Formula; Symmetry; Case; Method; Remark; Result; expt.
Na4OBr2; I4/mmm; (001) surface, 7.3 Å film; LDA; -; "mean nearest-neighbor separation 2.459 angstrom; slab thickness between the outermost nuclei 4.467 angstrom; min. internuclear distance 2.197 angstrom"; -
ordered PbTe₀.₇₅Se₀.₂₅; -; sheet; PET-OMAD-S (machine-learned potential); doubtful: the cell and its end members may not have kept one structure; mixing energy relative to isostructural PbSe and PbTe sheets 12.57 meV/atom; -
V₂NbTa₃N₆; P6̄; -; PET-OMat-S (machine-learned potential); -; θD from the mean sound velocity 572.4 K; -
ferroelectric LiNbO3; R3c; (11-20) surface, 10.4 Å film; vdW-DF2; -; electron affinity (EA) 3.96 eV; LiNbO3 (R3c): electron affinity = 1.5 eV
rutile CoF₂; -; neutral fluorine-site vacancy (VF), -1.6% biaxial (001) strain, 24-atom supercell, F-rich conditions; PW91; doubtful: it includes the strain energy of another functional's geometry; E_form 4.86 eV; -
Nb2Mo3; C2/m; (110) surface, 12.7 Å film; r²SCAN; -; work function 3.99 eV; -
SnSi₂; P3̄m1; (112̄0)-oriented surface, 6.2 Å film with H-terminated surfaces; GGA-PBE; -; E_vac − E_VBM 4.86 eV; -
maslovite (BiPtTe); -; neutral tellurium-on-bismuth antisite (TeBi), periodic cell with 24 atoms; r²SCAN; -; average DOS within approximately ±0.4 eV of the Fermi level 0.463 states/eV per atom; -
In₃P₂As; I4̄m2; (100)-oriented surface, 8.5 Å thick film; PBEsol+D3; -; E_vac − E_VBM 5.05 eV; -
AuPd; P4/nmm; (100)-oriented surface, 5.7 Å thick film; GGA-PBE; -; average DOS within approximately ±0.2 eV of the Fermi level 1.190 states/eV per atom; -
defect chalcopyrite CdGa2Se4; I-4; under -0.5% of biaxial strain in the (001) plane; GGA-PBE; -; "a 5.839 angstrom; unit cell dimension c 11.06 angstrom"; unstrained CdGa2Se4 (defect chalcopyrite, I-4): a = 5.743, c = 10.73 Å (298 K)
δ′-Ti₂N; -; (101)-oriented surface, 11.2 Å thick film; r²SCAN; -; density of states at the Fermi level 0.689 states/eV per atom; -